Calculated properties

- baddeleyite-type hafnium dioxide, C–Lu defect pair (CO–LuHf), +3 charge state, on the oxygen site with 3 hafnium neighbors between 2.04 and 2.14 Å: r²SCAN (remark: such values missed their lab check, which had only other elements) initial-state ΔBE(Hf 4f) vs. defect-free crystal (single atom at r = 2.6 Å from defect center) 0.80 eV, initial-state ΔBE(Hf 4f) vs. defect-free crystal (single atom at r = 2.9 Å from defect center) 0.49 eV, initial-state ΔBE(Hf 4f) vs. defect-free crystal (single atom at r = 3.1 Å from defect center) 0.38 eV, initial-state ΔBE(Hf 4f) vs. defect-free crystal (single atom at r = 4.4 Å from defect center) 0.67 eV, initial-state ΔBE(Hf 4f) vs. defect-free crystal (single atom at r = 4.8 Å from defect center) 0.87 eV